Simulation summary

- Al2PTaO8 (space group Cmmm): GGA-PBEsol volume 9.2 Å³/atom
- TlAlSb2 (space group I-42d, #122): HSE calculated smallest direct gap 0.351 eV, hole mass (harmonic mean over directions) 0.071 m_e, shear modulus (Hill average) 25.73 GPa, Young's modulus (Hill average) 64.97 GPa, elastic constant C11 68.77 GPa, elastic constant C12 33.46 GPa
- InLaAlSr (space group P4mm, #99): PET-MAD-S 1.6 (machine-learned potential) lowest optical phonon at the zone centre (negative if imaginary) 81.18 cm⁻¹
- AlGa3PSb3 (space group Cm, #8), +2% (010) biaxial strain: r2SCAN+D4 energy relative to the unstrained cell 8.715 meV/atom, mean in-plane stress, positive in tension 2.592 GPa
- TaTiC (space group R3m, #160): HSE volume 13.4 Å³/atom
- A15 SnMo3 (space group Pm-3n, #223): r2SCAN-L energy of formation 0.07 eV/atom
- RbScZnBr6 (space group P312): HSE calculated band gap 4.24 eV
- Zn3Ca2S4Te (space group R3m, #160): HISS calculated smallest direct gap 1.316 eV
- Hf3ZrCN3 (space group Pm-3m): r²SCAN volume 11.9 Å³/atom
- CuNiSr2Sb2 (space group P-6m2, #187): GGA-PBEsol density of states within about 0.2 eV of the Fermi level 0.562 states/eV per atom, shear modulus (Hill average) 30.75 GPa, Young's modulus (Hill average) 78.50 GPa, elastic constant C11 120.2 GPa, elastic constant C12 61.59 GPa, elastic constant C13 30.06 GPa
- SbTe3Se2 (space group Pm, #6): GGA-PBEsol volume 28.3 Å³/atom
- Sc3Te2Se (space group P-3m1, #164), [0001] axis strained uniaxially by -1.5%: HSE volume 23.3 Å³/atom
- K3RbBr4 (space group Cmmm): PET-MAD-S 1.6+D3(BJ) (machine-learned potential) energy of formation -2.16 eV/atom
- PbLi2GeS4 (space group I-42m, #121), [001] axis strained uniaxially by -1.2%: DFT-LDA energy relative to the unstrained cell 0.423 meV/atom, uniaxial stress, positive in tension -0.583 GPa
- Al5N2P2As (space group Imm2): r²SCAN (remark: without LO-TO splitting) top optical phonon 596 cm-1
- HfTlS2Cl (space group P2_1/m, #11), [010] axis strained uniaxially by +1.5%: OFR2 energy relative to the unstrained cell 1.449 meV/atom, uniaxial stress, positive in tension 1.249 GPa